* LaAsO3 [P21/c]: r2SCAN+SOC valence-band spin splitting 0.00 meV, valence-band spin-splitting constant 0.00 eV Å, conduction-band spin splitting 0.00 meV, spin-splitting coefficient αCB 0.00 eV Å
* Na2ZrGeO5 [P21/c]: r2SCAN+SOC valence-band spin splitting 0.00 meV, valence-band spin-splitting constant 0.00 eV Å, conduction-band spin splitting 0.00 meV, spin-splitting coefficient αCB 0.00 eV Å
* ordered Ba0.5Ca0.5S [P63/mmc]: r2SCAN+SOC valence-band spin splitting 0.00 meV, valence-band spin-splitting constant 0.00 eV Å, conduction-band spin splitting 0.00 meV, spin-splitting coefficient αCB 0.00 eV Å
* In2ZrF6 [C2/m]: r2SCAN+SOC valence-band spin splitting 0.00 meV, valence-band spin-splitting constant 0.00 eV Å, conduction-band spin splitting 0.00 meV, spin-splitting coefficient αCB 0.00 eV Å
* Cd3SnCl8 [R-3m]: r2SCAN+SOC valence-band spin splitting 0.00 meV, valence-band spin-splitting constant 0.00 eV Å, conduction-band spin splitting 0.00 meV, spin-splitting coefficient αCB 0.00 eV Å
* NaLaSiO4 [Pnma]: r2SCAN+SOC valence-band spin splitting 0.00 meV, valence-band spin-splitting constant 0.00 eV Å, conduction-band spin splitting 0.00 meV, spin-splitting coefficient αCB 0.00 eV Å
* YScSe3 [Cmcm]: r2SCAN+SOC valence-band spin splitting 0.00 meV, valence-band spin-splitting constant 0.00 eV Å, conduction-band spin splitting 0.00 meV, spin-splitting coefficient αCB 0.00 eV Å
* Ba4SbSe2Br [I4/mmm]: r2SCAN+SOC valence-band spin splitting 0.00 meV, valence-band spin-splitting constant 0.00 eV Å, conduction-band spin splitting 0.00 meV, spin-splitting coefficient αCB 0.00 eV Å
* CdSnF6 [R-3]: r2SCAN+SOC valence-band spin splitting 0.00 meV, valence-band spin-splitting constant 0.00 eV Å, conduction-band spin splitting 0.00 meV, spin-splitting coefficient αCB 0.00 eV Å
* Zn3SbI3 [Pm]: r2SCAN+SOC valence-band spin splitting 10 meV, valence-band spin-splitting constant 0.50 eV Å, conduction-band spin splitting 5 meV, spin-splitting coefficient αCB 0.26 eV Å
* K2La4Cu4S9 [C2/m]: r2SCAN+SOC valence-band spin splitting 0.00 meV, valence-band spin-splitting constant 0.00 eV Å, conduction-band spin splitting 0.00 meV, spin-splitting coefficient αCB 0.00 eV Å
* CsV(PO4)2 [C2/m]: r2SCAN+SOC valence-band spin splitting 0.00 meV, valence-band spin-splitting constant 0.00 eV Å, conduction-band spin splitting 0.00 meV, spin-splitting coefficient αCB 0.00 eV Å